Calculated properties

* RaRuO<sub>4</sub> (space group I4<sub>1</sub>/amd, tetragonal): r2SCAN spin-spiral stabilization energy relative to the most stable collinear configuration 1.3 meV per magnetic atom, turn angle per unit length of the magnetic spiral 333 ° per nm, modulation period of the spiral spin structure 11 Å, deviation from collinearity of the nearest mutually rotated spins in the spin spiral 66 deg